Calculated properties

r2SCAN+rVV10 predicts that layered hexagonal (held flat) Al0.67Sc0.33N with Y on 16.7% of the cation sites (clamped to the wurtzite phase's (0001) plane at +3% biaxial strain, one quasi-random Al24Sc16Y8N48 cell) has a mean Bader charge of Al of 2.49 e, a mean Bader charge of Sc of 1.88 e, a mean Bader charge of Y of 1.95 e and a mean Bader charge of N of -2.20 e.
r2SCAN+rVV10 gives rock-salt AlN co-doped with 8.33 at.% Li and 16.7 at.% Si (cation basis) (zero stress, one Al₃₆Si₈Li₄N₄₈ special quasirandom structure (SQS)) a mean Bader charge of Al of 2.54 e, a mean Bader charge of Li of 0.88 e, a mean Bader charge of Si of 3.15 e and a mean Bader charge of N of -2.50 e.